Task: estimate the ωB97M-V/C-PCM//B3LYP-D4 result for neutral Si–N hydrolysis of Si(NH2)3-NHSiH3 (Si3N4 cluster model) in water (3 further explicit waters, in pure water, associative path) (remark: this method missed its lab check; in ωB97M-V/SMD it lies below a neighboring minimum, so is no barrier from that side).
Answer: Gibbs energy of the third transition state relative to the separated reactants (H transfer, 25 °C) 35.5 kJ/mol

Task: estimate the RPBE result for MgAlSi (Pnma) (remark: not checked against measurements).
Answer: Fermi surface area summed over both spins 21.6 Å⁻², mean Fermi velocity 9.19 ×10⁵ m/s and density of states at the Fermi level 0.293 states/(eV atom)

Task: estimate the ωB97X-D3(BJ) result for gaseous MoO2(OSiH2OSiH2Br)Br.
Answer: dipole moment 2.87 D

Q: What does transition-state theory on rev-vdW-DF2//r²SCAN+rVV10 (no better than guessing on published processes) give for the initial uptake of MoOF4 after the inhibitor aniline (100 Pa; a layer with a one-molecule gap in each cell wherever it stays) on bare Mo(110) versus amorphous SiO2 with 4.1 OH per nm² (precursor at 10 Pa) (remark: this method missed its lab check on sticking probabilities; first steps on ideal surfaces, not a film's selectivity; one patch of a glass that a learned potential made; the slab has a lower form; this approach missed its lab check on selectivity; uptake on Mo(110) may be too high)?
A: The log10 of the uptake rate on Mo(110) over that on SiO2 (250 °C) is 0.7, the log10 of the uptake rate on Mo(110) over that on SiO2 (400 °C) is 1.5 and the log10 of the uptake rate on Mo(110) over that on SiO2 (550 °C) is 2.1.

Q: What does r²SCAN-D4/SMD//B3LYP-D4 give for the aqueous cleavage of the Si-O bond of Si(OSiH3)2(CH3)-OSiH3 (a cluster model of a low-k organosilicate) by water (helped by F⁻) (3 further explicit waters, etchant at 1 mol/L, an alternative to the lowest path found, direct path with no adduct) (remark: this method missed its lab check)?
A: The Gibbs energy barrier at 25 °C (largest rise from the reactants or any minimum reached first) is 108.8 kJ/mol.

Q: What does PBEsol ΔSCF on r²SCAN+rVV10 geometries give for a C atom (bonded to H, 2 C and Hf; one of 9 alike) of intact adsorbed HfCp2Cl2 on pristine Ru(0001) (coverage 0.99 per nm²) (remark: not checked against measurements; at best metastable, as a reacted form is lower)?
A: The core-level C 1s binding-energy shift (relative to C bonded to H, 2 C and Hf in gaseous HfCp2Cl2, after adding the adsorbate-free surface's work function) is -0.65 eV.

Task: estimate the HSE06 + transition-state theory with a kT/h prefactor result for an O vacancy near the interface of amorphous HfO2 on amorphous InGaZn4O7 (1.8 Å into the amorphous InGaZn4O7 from interface 1, total charge +1, reaction: H in the O vacancy → the vacancy + H on a nearby anion) (remark: one path at one site in one model; more than one step, with one saddle converged; not checked against measurements).
Answer: log10 of the zero-point-corrected forward rate per second (at 125 °C) -2.3 and log10 of the zero-point-corrected forward rate per second (at 400 °C) 4.1

Q: What does r2SCAN give for a Zn atom (bonded to 5 O; to 4 O without the defect; 2.64 Å from the defect) at interstitial H (charge +1; as a hydroxyl; nearest metals Zn at 2.5 Å, In at 2.6 Å, In at 2.6 Å, Zn at 2.6 Å and Zn at 2.9 Å) in amorphous indium zinc oxide with an atomic In:Zn ratio of 1:1 (remark: not checked against measurements; a learned potential made the glass; includes a lasting rearrangement of the glass; without the cell's charged background, about 0.2 eV higher per unit of positive charge; with the core hole its sign may differ)?
A: The initial-state Zn 1s binding-energy shift (relative to its element's mean in the defect-free film) is 0.13 eV and the initial-state Zn 1s binding-energy shift (relative to the same atom without the defect) is 0.07 eV.

Task: estimate the HSE06 result for the Si₂N dangling-bond center near the Si(001)–Si3N4 interface after H addition (0.1 Å into the Si from interface 2) (remark: one site in one model; a lower structure may be missing; this method missed its lab check).
Answer: binding energy (positive if bound) relative to interstitial H 4.3 Å into the amorphous Si3N4 (Fermi level at the VBM of Si) 1.45 eV, binding energy (positive if bound) relative to interstitial H 4.3 Å into the amorphous Si3N4 (Fermi level at mid-gap of Si) 1.56 eV and binding energy (positive if bound) relative to interstitial H 4.3 Å into the amorphous Si3N4 (Fermi level at the CBM of Si) 1.39 eV

Task: estimate the r²SCAN-D4//ωB97X-D3(BJ) result for the process e⁻ + Ta(SH)5 → Ta(SH)4 + SH⁻ (dissociative attachment, gas phase) (remark: not checked against measurements).
Answer: thermochemical threshold energy at 0 K 0.34 eV

Q: What does HSE06 give for a tungsten interstitial in monoclinic hafnium oxide (charge -3, spin 1/2, about C1 symmetry, nucleus: W with 4 O at 2.09 to 2.23 Å and 6 Hf at 2.57 to 2.75 Å, part of the defect and with the most spin) (remark: transition-metal guests' couplings missed their lab check; this charge is never the stable one; much of the isotropic part may be the PAW potential's error; the PAW potential made test molecules' isotropic parts too large; the orbital term is left out, and may be large; the isotropic part lacks core polarization; in a test radical the isotropic part was over 25% off the all-electron value)?
A: The isotropic ¹⁸³W hyperfine coupling a is 365 MHz.

Task: estimate the RPBE//rev-vdW-DF2 result for hcp MoH (remark: not checked against measurements).
Answer: harmonic enthalpy of formation at 298 K (from solid Mo and H2 gas at 1 bar) 0.057 eV/atom

Task: estimate the PBEsol on rescaled r²SCAN geometries result for a freestanding 1.86 nm (111) film of copper (Fm-3m) (9 atomic layers, with 9 F atoms/nm² adsorbed in an ordered layer on the top face) (remark: this method missed its lab check on elements' work functions).
Answer: work function (mean of the top and bottom faces) 5.72 eV

Task: estimate the optB88-vdW//r²SCAN+rVV10 result for a full inhibitor layer of 3-hexyne (bound by hexyne + H* → C6H11*) on Si(100)-(2×1):H with one H per dimer atom (1.18 nm² cell, 3.4 molecules per nm²) (remark: r2SCAN+rVV10 missed its lab check on layers' densities and losses; this layer may not form).
Answer: mean reaction energy per molecule -2.15 eV and reaction energy of putting back the most weakly held molecule -2.11 eV

Q: What does HSE06 on r²SCAN geometries give for an O atom (bonded to 2 Ga and 1 Zn; 2.64 Å from the defect) at an O vacancy (charge +2; the missing O was bonded to 1 In, 1 Ga and 1 Zn; nearest metals Zn at 1.9 Å, In at 2.2 Å, Ga at 2.5 Å, Ga at 3.2 Å and Ga at 3.3 Å) in a-InGaZnO4 (low density, 4.75 g/cc) (remark: such values missed their lab check; a learned potential made the glass)?
A: The quadrupole coupling C_Q of ¹⁷O is 5.65 MHz.

Task: estimate the r²SCAN+rVV10 result for one Cr atom on a freestanding ML h-BN membrane with a tetra-vacancy (N site and its three nearest-neighbour sites empty) (where it lands).
Answer: Bader charge of Cr 1.53 e, Hirshfeld moment of Cr 3.28 μB, net spin moment 0 μB and shortest Cr-N distance 1.86 Å

Q: What does LDA give for Mg-substituted polar orthorhombic Hf0.5Zr0.5O2 with Mg on 3.12% of cation sites and 1.56% of the O sites vacant to compensate it ((001) film at +2% biaxial strain, one quasi-random Zr16Hf15MgO63 cell, single domain, axis 1 the long one and 3 along the polarization as counted from fluorite) (remark: not checked against measurements)?
A: The piezoelectric constant d33,f of a clamped film (along its normal) is -5.75 pm/V.

Task: estimate the B3LYP-D4/C-PCM result for the transition state in the aqueous oxidation of the Ge-H bond of Ge(GeH3)F2-H (a cluster model of germanium) by peracetic acid (3 further explicit waters, etchant at 1 mol/L, one-step oxidation; at this point: 2 Ge-O bonds form, H-O forms, Ge-H breaks, O-O breaks and 2 H transfers).
Answer: Ge-H distance (bond to the leaving group) 1.650 Å and magnitude of the imaginary frequency 853 cm-1

Task: estimate the r²SCAN-D4//ωB97X-D3(BJ) result for the C2F5⁺ + CH2OH + 2e⁻ channel in electron ionization of gas-phase C2F5CH2OH (parent molecule: 2,2,3,3,3-pentafluoro-1-propanol).
Answer: thermochemical threshold energy at 0 K 12.87 eV

Q: What does rev-vdW-DF2 give for 3L-MoS2 with AbA/CaC/AbA stacking order (sites lettered from the bottom, anions in capitals, doped by two symmetric gates, carriers at 300 K, atoms held fixed, steps are vacuum above minus below, each extrapolated to the plane midway between the outermost atoms) (remark: the same calculation in r2SCAN+rVV10 missed its lab check)?
A: The electrostatic potential step with 3×10¹³ electrons per cm² is 0.0 mV.

Q: What does r²SCAN+rVV10 on r²SCAN geometries give for an added Cu atom in a-Si3N4 (charge +1, Fermi level at mid-gap, mean over cells' lowest sites) (remark: not checked against measurements; a learned potential made the glass; the guest binds to a flaw of the glass in some cells)?
A: The solution energy (against bulk Cu) is 1.06 eV and the solution energy (against a free Cu atom) is -3.07 eV.

Task: estimate the r²SCAN+rVV10 result for a C atom (bonded to 2 O) of gaseous carbon dioxide (CO2) (isolated molecule).
Answer: bond length C-O 1.16 Å

Q: What does r²SCAN+rVV10 on r²SCAN geometries give for an extra In atom in amorphous SiO2 of low density (Fermi level at mid-gap) (remark: not checked against measurements; the glass is a bond-switching model)?
A: The most stable charge state is 1 e.

Task: estimate the PBEsol ΔSCF on r²SCAN+rVV10 geometries result for a C atom (bonded to H and 2 O, and to Si of the surface) of intact adsorbed HCOOH on clean (010) face of orthorhombic NiSi (Pnma, shortest axis b) (coverage 0.89 per nm²) (remark: not checked against measurements; the thin slab distorts; the surface is metastable, as it has a lower form).
Answer: core-level C 1s binding-energy shift (relative to C bonded to H and 2 O in gaseous HCOOH, after adding the adsorbate-free surface's work function) -4.06 eV

Q: What does LDA on r²SCAN+rVV10 geometries give for a t-HfO2 (101) slab in vacuum (P42/nmc, 6 cation layers) (indexed on a 3.6 × 3.6 × 5.2 Å cell, bare, doped with 1 Ba for Hf and 1 O vacancy per 45 Å² cell, dopants in the second cation layer) (remark: not checked against measurements; the doped film is only metastable)?
A: The solution energy (taking up rock-salt BaO and giving off monoclinic HfO2) is -0.087 eV per Ba and the change on doping in the vacuum-level step (face near the dopants minus far face) is -0.54 eV.

Q: What does ωB97M-V/C-PCM//B3LYP-D4 give for the aqueous cleavage of the In-O bond of In(OH)2(H2O)-OZn(OH)(H2O)2 (a cluster model of an oxide of In, Ga, Zn or Sn, such as IGZO or ITO) by oxalic acid (3 further explicit waters, etchant at 1 mol/L, a path on which the metal first binds the new group) (remark: this method missed its lab check; the change with temperature is unreliable; the metal has fewer neighbors than in many solids, so may react far more easily than its film; the metal may hold too few waters; ωB97M-V's barriers on metals are below measured ones; forms with a further bridge, which can be much lower, were left out)?
A: The log10 of the Eyring rate per bond in s⁻¹ (80 °C, 1 mol/L of etchant) is 5.7.

Q: What does RPBE//rev-vdW-DF2 give for the reaction SiH3OC(CF3)(CHC(CF3)(O))* → SiH2OC(CF3)(CHC(CF3)(O))* + H* on Rh(211) (remark: a much lower path may exist; it probably has a faster way to split; no saddle was found on the path; further bonds break past the saddle)?
A: The energy of the proposed path's top above the adsorbed reactant is 0.68 eV and the energy of the proposed path's top relative to the gas-phase reactant is 0.22 eV.

Task: estimate the HSE06 result for an aluminum monovacancy in wurtzite aluminum nitride (charge 0, spin 3/2, about C3v symmetry).
Answer: net spin on all the Al atoms 0.01 electrons and net spin on all the N atoms 2.99 electrons

Task: estimate the r²SCAN+rVV10//rev-vdW-DF2 result for the surface reaction CH3CH2CHCH* → CH3CHCHCH* + H* on the Si-terminated PtSi(011) surface (axes b < a < c) (remark: the same calculation in rev-vdW-DF2 missed its lab check).
Answer: activation barrier from the adsorbed reactant 0.69 eV

Task: estimate the PBEsol result for tetragonal (P42/nmc) ZrO2 with Sc on 6.25% of the cation sites and compensating vacancies on 1.56% of the O sites (clamped to the polar phase's (001) plane at -1% biaxial strain, in its own lowest orientation, one quasi-random Zr30Sc2O63 cell) (remark: not checked against measurements).
Answer: shortest edge of the pseudocubic cell 4.999 Å, middle edge of the pseudocubic cell 5.080 Å and longest edge of the pseudocubic cell 5.194 Å

Task: estimate the r²SCAN+rVV10//rev-vdW-DF2 result for *MoNI + *H → *MoN + *HI over Mo/N-terminated β-phase Mo2N(001) (remark: the same calculation in rev-vdW-DF2 missed its lab check; only an estimate, as no saddle converged).
Answer: activation barrier from the separately adsorbed reactants 2.71 eV

Task: estimate the LAK on r²SCAN geometries result for an O atom (bonded to 2 Ga and 1 Zn at 1.79 to 1.96 Å) in amorphous gallium zinc oxide with an atomic Ga:Zn ratio of 2:1 (defect-free, quenched sample 1) (remark: such values missed their lab check; a learned potential made the glass).
Answer: quadrupole coupling C_Q of ¹⁷O 5.50 MHz